1. orthorhombic RhSi (Pnma), vacancy-mediated migration of Cr, on Rh's site, paired with a vacancy of Rh, axes b < a < c, rich limits set by the pure elements or spontaneous vacancies, ignoring other compounds: DFT-r2SCAN (remark: this method missed its lab check; an upper bound; diffusion in real samples may be far faster) diffusion activation energy at the equilibrium vacancy concentration under Rh-rich conditions 5.85 eV, diffusion activation energy at the equilibrium vacancy concentration under Si-rich conditions 4.15 eV
2. a-In–Ga–Zn–O with cation ratio In:Ga:Zn = 2:1:2, In atom (bonded to 6 O; 3.02 Å from the defect) at interstitial H (charge -1; as H on metal; nearest metals Ga at 1.7 Å, In at 1.8 Å, Zn at 3.0 Å, In at 3.0 Å and Zn at 3.1 Å): LAK on r2SCAN geometries (remark: such values missed their lab check, which had only other elements; a learned potential made the glass; usually not the lowest form at this charge; includes a lasting rearrangement of the glass) ¹¹⁵In quadrupole coupling C_Q (eQV_zz/h) -197 MHz